First-principles data

HSE06 run on InAl3P2Sb2 (space group P3m1) finished: calculated direct band gap = 0.994 eV, hole effective mass m_h* harmonically averaged over directions = 0.265 m₀
DD-PBE0 run on SrS2 (space group I4/mcm) finished: calculated direct band gap = 3.255 eV